Formula & Theory & Energy relative to the P1 structure [meV/atom] \\
\hline
rutile-type silicon(IV) oxide & DFT (PBE) & 160.5 \\